First-principles data

With HISS, we obtain for Al substituting for Si near the Si3N4/Al0.25Ga0.75N interfaces on both polar faces (1.7 Å on the a-Si3N4 side of interface 1, Al0.25Ga0.75N(0001) metal face, site bonded to 4 N atoms) (remark: one site in one model; the same calculation in HSE06 missed its lab check) a transition level above valence band of Al0.25Ga0.75N (0/-1) of 1.62 eV.